DFT results

We ran PBE+D3(BJ) on Hf2S2TeSe (space group P3m1) (1 + 1 superlattice) and found that its elastic modulus C44 is 13.15 GPa and its ν_VRH is 0.214.

We ran MACE-MPA-0+D3(BJ) (machine-learned potential) on BaSrCuO₂Br (space group R-3m) (2 + 2 superlattice) and found that its elastic modulus C44 is 13.66 GPa, its ν_VRH is 0.350, its longitudinal wave velocity of the polycrystalline aggregate is 3.738 km s⁻¹, its transverse sound velocity vt of the polycrystalline aggregate is 1.797 km s⁻¹ and its Debye temperature ΘD from the average sound velocity is 207.9 K.

We ran PET-OMAD-S (machine-learned potential) on Pt₂BiSn (space group P-6m2) and found that its elastic modulus C44 is 37.33 GPa and its ω_max(Γ) of the simulation cell is 178.7 cm^-1.

When CsSnClI₂ (space group P4/mmm) is calculated with PET-OMat-S (machine-learned potential), the elastic modulus C44 is 5.43 GPa, the ν_VRH is 0.303, the longitudinal wave velocity of the polycrystalline aggregate is 2.681 km s⁻¹, the transverse sound velocity vt of the polycrystalline aggregate is 1.426 km s⁻¹ and the Debye temperature ΘD from the average sound velocity is 133.4 K.

We ran PET-OMat-S (machine-learned potential) on B₄N₂AsP (space group R3m) (1 + 1 superlattice) and found that its elastic modulus C44 is 150.8 GPa.

When Hf₂TaNbC₂N₂ (space group R3m) (1 + 1 superlattice) is calculated with PET-OMat-S (machine-learned potential), the elastic modulus C44 is 162.1 GPa, the ν_VRH is 0.262, the longitudinal wave velocity of the polycrystalline aggregate is 6.153 km s⁻¹, the transverse sound velocity vt of the polycrystalline aggregate is 3.494 km s⁻¹ and the Debye temperature ΘD from the average sound velocity is 510.8 K.

We ran PET-MAD-S 1.6+D3(BJ) (machine-learned potential) on SnGeS2Se2 (space group P3m1) (1 + 1 superlattice) and found that its elastic modulus C44 is 9.40 GPa and its ν_VRH is 0.285.

When AlInGa₄P₆ (space group P3m1) (1 + 1 superlattice) is calculated with MACE-MPA-0 (machine-learned potential), the elastic modulus C44 is 34.92 GPa.

We ran MACE-MPA-0+D3(BJ) (machine-learned potential) on Hf2SO (space group P-6m2) and found that its elastic modulus C44 is 6.85 GPa, its ω_max(Γ) of the simulation cell is 315.9 cm^-1 and its ν_VRH is 0.382.

When HfZrTi2Nb2N6 (space group P3m1) (1 + 1 superlattice) is calculated with PET-OMAD-S (machine-learned potential), the elastic modulus C44 is 191.9 GPa, the ν_VRH is 0.282, the longitudinal wave velocity of the polycrystalline aggregate is 7.363 km s⁻¹, the transverse sound velocity vt of the polycrystalline aggregate is 4.059 km s⁻¹ and the Debye temperature ΘD from the average sound velocity is 615.6 K.

We ran PET-OMAD-S (machine-learned potential) on TaMoW₆ (space group R-3m) (1 + 1 superlattice) and found that its elastic modulus C44 is 107.7 GPa, its ν_VRH is 0.326, its longitudinal wave velocity of the polycrystalline aggregate is 4.828 km s⁻¹, its transverse sound velocity vt of the polycrystalline aggregate is 2.455 km s⁻¹ and its Debye temperature ΘD from the average sound velocity is 326.1 K.

When ZnHgSTe (space group P3m1) is calculated with Stillinger-Weber (force field), the elastic modulus C44 is 21.65 GPa and the ω_max(Γ) of the simulation cell is 399.8 cm^-1.

When LiTi₂O₃ (space group P-3m1) is calculated with SevenNet-l3i5 (machine-learned potential), the elastic modulus C44 is 47.64 GPa, the ω_max(Γ) of the simulation cell is 563.2 cm^-1, the ν_VRH is 0.340, the longitudinal wave velocity of the polycrystalline aggregate is 6.713 km s⁻¹, the transverse sound velocity vt of the polycrystalline aggregate is 3.303 km s⁻¹ and the Debye temperature ΘD from the average sound velocity is 521.5 K.

We ran PET-MAD-S 1.6 (machine-learned potential) on LaYCF (space group R-3m) (2 + 2 superlattice) and found that its elastic modulus C44 is 49.86 GPa.

When Mg₄ZnCdAs₄ (space group P-4m2) (1 + 1 superlattice) is calculated with PET-OMat-S (machine-learned potential), the elastic modulus C44 is 32.21 GPa.

When Hf₃Zr₃C₂N₂ (space group R32) (1 + 1 superlattice) is calculated with MACE-MPA-0 (machine-learned potential), the elastic modulus C44 is 91.02 GPa and the ω_max(Γ) of the simulation cell is 535.3 cm^-1.